{"formula": "pristine monoclinic HfO2(-111) slab after adding 5.3 HF per nm² as adsorbate", "case": "1.31 nm² cell", "xc": "r²SCAN+rVV10", "remark": "a rebuilt layer, which a real surface needn't reach; from a provisional projection", "arithmetic mean of the H-O ICOHP over added H atoms bonded to 1 O [eV]": -9.01, "mean BO(H–O) by ICOBI, added H bonded to 1 O": 0.74}